DFT results

DFT (r2SCAN) gives LuNiSn₂ (Pnma, orthorhombic) an enthalpy of formation of -0.5 eV per atom.
HSE06+D3 gives CrAlSb₂ (Imm2, orthorhombic) (remark: the magnetic order is undecided) a net spin moment of 0.0 μ_B/atom.
r2SCAN+rVV10 predicts that CaCd₃S₄ (Pmn2₁, orthorhombic) has a calculated bandgap energy of 2.2 eV.
r2SCAN+rVV10 predicts that ThGeS4 (I41/a) has a net spin moment of 0.0 μ_B/atom.
r2SCAN+rVV10 predicts that NiB₃₆N₃₆ (C2/m, monoclinic) has a crystal density of 2.41 g/cm3.
r2SCAN+rVV10 gives spinel CoIn₂S₄ a modulus of elasticity in shear of 33 GPa and an elastic modulus of 87 GPa.
HSEsol predicts that Mg₂₇TeSe₂₆ (F4̄3m, cubic) has an atomic volume of 26 Å³/atom.
DFT (r2SCAN) predicts that the (101̄1) surface of Hg (R3̄m, rhombohedral) has a specific surface energy of 0.2 J/m².